DFT results

Within r2SCAN, the (110) face of gersdorffite (nickel arsenic sulfide) [No. 198] (top layer S, then Ni2AsS) is found to have a displacement of surface sulfur atoms away from the middle of the slab of -0.18 Å.

a (100)-oriented EuAl2Ge surface [No. 62] (top layer Ge, then EuAl) was studied in r2SCAN, where its displacement of surface germanium atoms away from the middle of the slab equals -0.02 Å.

The (001) surface of LaAl [Cmcm] (ending in half a plane of Al over La2Al) was studied in r2SCAN, where its displacement of surface aluminum atoms away from the middle of the slab equals -0.29 Å.

Within r2SCAN, a (110)-oriented orthorhombic perovskite copper selenite surface (top layer O, then Se, O, O and 2 Cu) is found to have a displacement of surface oxygen atoms away from the middle of the slab of -0.08 Å.

The (001) surface of Rh2MnSb [I4/mmm] (ending in half a plane of MnSb over 2 Rh) was studied in r2SCAN, where its displacement of surface manganese atoms away from the middle of the slab equals -0.31 Å and its displacement of surface antimony atoms away from the middle of the slab equals -0.26 Å.

Within r2SCAN, a (100)-oriented ScZr2Ni4Si4 surface [No. 71] (top layer ScZr2Ni4Si4, then ScZr2Ni4Si4) is found to have a displacement of surface scandium atoms away from the middle of the slab of -0.06 Å, a displacement of surface zirconium atoms away from the middle of the slab of -0.04 Å, a displacement of surface nickel atoms away from the middle of the slab of -0.24 Å and a displacement of surface silicon atoms away from the middle of the slab of 0.12 Å.

a (011)-oriented Rb2PtS2 surface [No. 71] (top layer Rb, then S) was studied in r2SCAN+rVV10, where its displacement of surface rubidium atoms away from the middle of the slab equals -0.09 Å.

The (100) surface of BaNiIn [C2/m] (ending in In over Ba) was studied in r2SCAN, where its displacement of surface indium atoms away from the middle of the slab equals -0.11 Å.

a (0001)-oriented Mg3Au surface [No. 194] (top layer Mg, then MgAu) was studied in r2SCAN, where its displacement of surface magnesium atoms away from the middle of the slab equals -0.09 Å.

a (100)-oriented Ba5Si8O21 surface [No. 15] (top layer O, then Ba) was studied in r2SCAN, where its displacement of surface oxygen atoms away from the middle of the slab equals -0.08 Å.

Within r2SCAN, a (01-12)-oriented Zr5Ga2C3 surface [No. 166] (top layer Ga, then Zr, Zr, C and ZrC) is found to have a displacement of surface gallium atoms away from the middle of the slab of -0.80 Å.

The (105) surface of Y2CoC [Immm] (ending in Y over CoC) was studied in r2SCAN+rVV10, where its displacement of surface yttrium atoms away from the middle of the slab equals -0.06 Å.

a (110)-oriented zirconium germanate surface [No. 88] (top layer O, then O and ZrGe) was studied in r2SCAN, where its displacement of surface oxygen atoms away from the middle of the slab equals 0.24 Å.

The (123) surface of Mg5In6Sn [Immm] (ending in Mg5In6Sn over Mg5In6Sn) was studied in r2SCAN, where its displacement of surface tin atoms away from the middle of the slab equals 0.04 Å.

a (01-2)-oriented C18H10CuN4O4 surface [No. 2] (top layer H (out of OH2), then H, C, OH (out of OH2) and NH) was studied in r2SCAN+rVV10, where its displacement of surface hydrogen atoms away from the middle of the slab equals 0.03 Å.

Within r2SCAN+rVV10, a (0001)-oriented MgAl2Se4 surface [No. 166] (top layer Se, then Al) is found to have a displacement of surface selenium atoms away from the middle of the slab of 0.00 Å.

The (001) surface of Cu3Se2 [P-421m] (ending in Se over Cu) was studied in r2SCAN, where its displacement of surface selenium atoms away from the middle of the slab equals 0.11 Å.

Within r2SCAN+U, a (01-12)-oriented CrWF6 surface [No. 148] (top layer F, then 2 F) is found to have a displacement of surface fluorine atoms away from the middle of the slab of -0.16 Å.

a (001)-oriented Ca4InGe4 surface [No. 15] (top layer a half-occupied layer of In, then Ca) was studied in r2SCAN, where its displacement of surface indium atoms away from the middle of the slab equals -0.12 Å.

Within r2SCAN, a (103)-oriented Ba3Sc2O7 surface [No. 139] (top layer a half-occupied layer of Ba, then O) is found to have a displacement of surface barium atoms away from the middle of the slab of -0.25 Å.

The (10-10) surface of ZnO [P63mc] (ending in ZnO over Zn2O2) was studied in r2SCAN, where its displacement of surface zinc atoms away from the middle of the slab equals -0.39 Å and its displacement of surface oxygen atoms away from the middle of the slab equals -0.01 Å.

Within r2SCAN, the (001) surface of BaLa2O4 [Pnma] (ending in O over O and Ba) is found to have a displacement of surface oxygen atoms away from the middle of the slab of -0.31 Å.

Within r2SCAN, a (0001)-oriented Zr5AlPb3 surface [No. 193] (top layer a half-occupied layer of Zr2Al, then Zr3Pb3) is found to have a displacement of surface zirconium atoms away from the middle of the slab of -0.27 Å and a displacement of surface aluminum atoms away from the middle of the slab of -0.09 Å.

The (130) surface of Mo3CoB3 [Cmcm] (ending in 2 B over Mo2B) was studied in r2SCAN, where its displacement of surface boron atoms away from the middle of the slab equals -0.07 Å.

a (001)-oriented copper pyrovanadate surface [No. 2] (top layer Cu, then O) was studied in r2SCAN, where its displacement of surface copper atoms away from the middle of the slab equals -1.03 Å.

The (100) surface of CuInSnSe4 [I-4] (ending in Se over half a plane of Se and CuInSn) was studied in r2SCAN+rVV10, where its displacement of surface selenium atoms away from the middle of the slab equals -0.04 Å.

Within r2SCAN, a (112)-oriented Hf2ON2 surface [No. 139] (top layer Hf, then ON2) is found to have a displacement of surface hafnium atoms away from the middle of the slab of -0.22 Å.

The (40-1) surface of InSbS [C2/m] (ending in Sb over In) was studied in r2SCAN+rVV10, where its displacement of surface antimony atoms away from the middle of the slab equals -0.02 Å.

Within r2SCAN, a (001)-oriented Sr2Bi2O5 surface [No. 11] (top layer Bi, then 2 O) is found to have a displacement of surface bismuth atoms away from the middle of the slab of 0.01 Å.

a (010)-oriented LaIrIn2 surface [No. 63] (top layer La, then 2 In) was studied in r2SCAN, where its displacement of surface lanthanum atoms away from the middle of the slab equals -0.21 Å.

Within r2SCAN, the (100) surface of La5Tl3 [I4/mcm] (ending in La over Tl) is found to have a displacement of surface lanthanum atoms away from the middle of the slab of -0.34 Å.

Within r2SCAN, the (02-21) surface of AlPO4-31 [R-3] (ending in half a plane of O over O, half a plane of O and O) is found to have a displacement of surface oxygen atoms away from the middle of the slab of -0.47 Å.